DFT results

With rev-vdW-DF2, we obtain for gaseous AlBr3, the monomer of Al2Br6 (from the crystal with space group P21/c, 2 formula units per primitive cell) a molecular dipole moment of 0.00 D and a smallest harmonic vibrational wavenumber ν̃_min of 87 cm^-1.
Calculations on gaseous InCl3(NH3) with PBE0-D3(BJ) yield a dipole moment μ of 5.83 D, a HOMO energy level of -8.74 eV, a calculated HOMO–LUMO gap of 6.93 eV, a zero-point vibrational energy of 109.9 kJ/mol, a standard molar entropy at 298 K of 397 J/(mol K) and a harmonic wavenumber of the strongest infrared band of 1205 cm^-1.
With ωB97X-D3(BJ), we obtain for gaseous Hf(OSi(CH3)(OSiH3)2)(CH3O)2Cp a molecular dipole moment of 2.24 D.
With PBE0-D3(BJ), we obtain for gaseous CH2CHCHCCCH2 a permanent dipole moment of 0.26 D, a HOMO energy level of -6.46 eV, a calculated HOMO-LUMO gap of 4.47 eV, a ZPE of 248.1 kJ/mol and a standard molar entropy at 298 K of 329 J/(mol K).
With scalar-relativistic r2SCAN, we obtain for an isolated neutral C–Sn atom pair (lowest state found, positive when the dipole vector (− to +) points toward Sn) a dipole moment μ at an interatomic distance of 1.6 Å of 1.59 D and a dipole moment μ at an interatomic distance of 1.8 Å of 2.02 D.
With ωB97X-D3(BJ), we obtain for gaseous Cu(CH3O) a molecular dipole moment of 4.35 D.
Calculations on gaseous Al(CH3CH)(C2H5)2 with ωB97X-D3(BJ) yield a molecular dipole moment of 0.62 D.
Calculations on gaseous InMe(SMe) (name: (methanethiolato)(methyl)indium) with ωB97M-V without VV10//ωB97X-D3(BJ) yield a molecular dipole moment of 1.73 D.